formula; case; method; remark; result
single copper atom on the (211) face of molybdenum; -; transition-state theory on PBEsol with r2SCAN+rVV10's prefactor; the same calculation in r2SCAN+rVV10 missed its lab check on barriers; "rate constant k_hop(25 °C) per path, easiest direction 8e+06 s⁻¹; rate constant k_hop(100 °C) per path, easiest direction 1e+08 s⁻¹; rate constant k_hop(250 °C) per path, easiest direction 1.8e+09 s⁻¹; rate constant k_hop(400 °C) per path, easiest direction 9e+09 s⁻¹"
amorphous La2Si2O7; reaction La-O + H2S → La-SH + H-O of one molecule with one La-O bond, at one 2.43 Å bond picked as typical, with the attacked La bonded to 6 O, and the leaving O to 1 Si and 2 La at angles of 116° and 136° to the bond; transition-state theory on r2SCAN+rVV10; "not checked against measurements; a learned potential made the glass; other bonds change too; the search is unsure in glasses with a metal; rough, as the saddle's unstable mode wasn't resolved; the attacked bond doesn't fully break; a higher saddle may lie on the way; no tunnelling or back reaction"; "log10(k/s⁻¹) at 400 °C, with the molecule already next to the bond 8.0; log10(r/s⁻¹) for the per-bond rate r at 400 °C and an equilibrium gas pressure of 1 bar -6.7; log10(k/s⁻¹) at 900 °C, with the molecule already next to the bond 10.0; log10(r/s⁻¹) for the per-bond rate r at 900 °C and an equilibrium gas pressure of 1 bar -1.9"
a Si vacancy near the interface of nitrided SiO2 on the polar faces of 4H-SiC; 5.8 Å into the 4H-SiC from interface 1, the Si face, (0001), of 4H-SiC against nitrided SiO2, at a site bonded to 4 C; TASK; "one site in one model; a metastable level in HSE06; the defect moves or rebonds away from this site; includes a wider rearrangement of the stack; the same calculation in HSE06 missed its lab check"; position of the +1/-1 charge transition level relative to the valence-band maximum of 4H-SiC 1.42 eV
reaction Ni(tmeda)Cl2* → NiCl2* + tmeda* on Ni/Si-terminated NiSi(111) precovered with 3.9 I per nm²; 1.54 nm² cell, tmeda: tetramethylethylenediamine; optB88-vdW//rev-vdW-DF2; "the same calculation in rev-vdW-DF2 missed its lab check on clean surfaces' barriers; the path may rise further; only an estimate, as no saddle converged"; barrier height from the adsorbed reactant to the transition state 0.37 eV